{"formula": "pristine NiSi(010) in the Pnma setting with b as the smallest lattice parameter", "case": "surface Ni atom (bonded to 5 Si, and to Ga of the adsorbate; 0.1 Å below the adsorbate-free surface's top heavy atom) beside reacted GaEt3 (split into C2H5Ga (on Ni) and 2 × C2H5 (on Si)), surface coverage 0.89 nm⁻²", "xc": "PBEsol ΔSCF on r2SCAN+rVV10 geometries", "remark": "its lab check passed, but had no case like this; the thin slab distorts; the surface is metastable, as it has a lower form; other products may be lower", "core-level Ni 2p3/2 binding-energy shift (relative to the substrate's own line) [eV]": -0.46}